crystal & symmetry & theory & calculated bandgap energy [eV] \\
\hline
Sr$_3$CaAu$_2$P$_2$ (strontium calcium gold phosphide) & #8 & evGW0@r²SCAN & 1.11 \\